Calculated properties

MACE-MPA-0 (machine-learned potential) predicts that Si2TaTi (space group R-3m) has a volume of 16.3 Å3/atom.

MACE-MPA-0 (machine-learned potential) predicts that Cu2SSe (space group P-6m2) has a formation energy per atom of -0.14 eV/atom.

PBEsol predicts that GeSi9 (space group R3m) (under biaxial strain of +3% in the (0001) plane, other dimensions fixed) has an average electron effective mass of 0.28 m_e.

PET-OMAD-S (machine-learned potential) predicts that cubic caesium tin bromide (biaxially strained by +1% in the (110) plane) has a volume of 38.6 Å3/atom.